{"compound": "Co2Fe3MnNi2", "space_group": "#38", "system": "at 5 gigapascals", "method": "DFT-PBEsol", "remark": "doubtful", "calculated band-gap energy [eV]": 0.00}
{"compound": "Ag4AlGa3Se8", "space_group": "#5", "method": "N12-SX", "calculated band-gap energy [eV]": 1.58}
{"compound": "Cu3Fe3Mn2Pt4", "space_group": "#10", "method": "DFT-r2SCAN", "remark": "doubtful: it includes the strain energy of another functional's geometry", "enthalpy of formation [eV per atom]": -0.21}
{"compound": "Cd3MgSe3Te", "space_group": "#8", "method": "DFT-r2SCAN", "remark": "doubtful: it includes the strain energy of another functional's geometry", "enthalpy of formation [eV per atom]": -0.85}